Computed values

zinc blende Ge0.5Si0.5 (F-43m), Mn_Si center by DD-RSH-CAM (remark: may be too deep; unreliable, as a larger cell changes the relaxation energy greatly; this method missed its lab check on levels) -> mean phonon energy (electron capture at charge 0) 32 meV